| formula | symmetry | method | result |
|---|---|---|---|
| rhombohedral ordered HgTe0.8Se0.2 | R3m | r2SCAN+rVV10 | visible light transmittance of a film 10 nm thick 37 %; LSPR quality factor −ε′/ε″ (λ = 1064 nm) 0.00; reflectance R at λ = 1064 nm 34 %; reflectivity difference ΔR between polarisations at λ = 1064 nm 0 points |
| ZrTe5 | Cmcm | DFT-r2SCAN | visible light transmittance of a film 10 nm thick 41 %; LSPR quality factor −ε′/ε″ (λ = 633 nm) 0.00; reflectance R at λ = 633 nm 46 %; reflectivity difference ΔR between polarisations at λ = 633 nm 25 points |